an isolated Mg adatom at the A step of stepped Os(0001) (square microfacet) was studied in DFT-PBEsol (remark: the same calculation in r2SCAN+rVV10 missed its lab check on barriers), where its terrace hopping barrier, upper terrace equals 0.074 eV, its migration barrier along the step bottom, by hopping equals 0.379 eV, its barrier for adatom descent by rolling over the step edge, from the upper-edge site equals 0.146 eV and its Schwoebel barrier for hopping over the step edge (descent saddle less terrace saddle) equals 0.235 eV.